Calculated properties

crystal  space group  case  method  remark  result  measured
Ni2MgO4  C2/m  -  DFT-HSE06  -  max. atomic spin moment m_s 0.914 μB  -
Al5Co  P-3m1  -  DFT-PBEsol  -  average DOS within approximately ±0.2 eV of the Fermi level 0.456 states/eV per atom; spin polarisation near the Fermi level -16.28 %; polycrystalline shear modulus in the Voigt-Reuss-Hill approximation 48.60 GPa; aggregate Young's modulus Y (VRH) 125.6 GPa; C11 168.4 GPa; C12 67.03 GPa  -
InAuCa  Pnma  (1 0 0)-oriented surface, 14.6 Å film  v2-sregTM  -  work function Φ 2.90 eV  -
ZnRuSrP  P4/nmm  neutral Zn vacancy (V_Zn), 32-atom cell  HSEsol  -  average DOS within approximately ±0.4 eV of the Fermi level 0.361 states/eV per atom  -
AlCuY  P31m  In at the Al position (In_Al), 1 in 9  optB88-vdW  doubtful: it includes the strain energy of another functional's geometry  ΔE_sub 0.29 eV  -
Ga4SeS3  C2/m  Pb at the Ga position (Pb_Ga) (site 4 of 4), 1 in 24  HSE06+D3(BJ)  -  calculated largest eigenvalue gap in the neighborhood of the Fermi level 0.788 eV; calculated E_gap (HOMO-LUMO) 0.723 eV; total magnetization of the cell 1 μB; max. atomic spin moment m_s 0.143 μB  -
NiPt2Si4  R-3m  -  SevenNet-0 (machine-learned potential)  -  formation energy from the elements -0.53 eV atom⁻¹  -
ZrFe  Pm-3m  neutral Fe vacancy, 32-atom cell, Zr-rich  MACE-MPA-0 (machine-learned potential)  -  defect formation energy 0.63 eV  -
MgGeAs2  I-42d  Ag substituting for Mg, 1 in 10  DFT-r2SCAN  -  calculated largest eigenvalue gap in the neighborhood of the Fermi level 0.923 eV; calculated E_gap (HOMO-LUMO) 0.000 eV  -
MgSiO3 post-perovskite  Cmcm  -  DD-r²SCANH  -  calculated largest eigenvalue gap in the neighborhood of the Fermi level 8.864 eV; calculated E_gap (HOMO-LUMO) 8.864 eV  MgSiO3 (enstatite, Pbca): band gap = 8.8 eV (300 K, normal-incidence specular reflectance)
ZrHf2N4  Cmcm  -  mBJ  -  hole eff. mass (directional harmonic avg.) 0.792 m_e  -
Al4PtNiCo6Ir4  Fmmm  -  MACE-MPA-0 (machine-learned potential)  -  average volume per atom 12.8 Å³/atom  -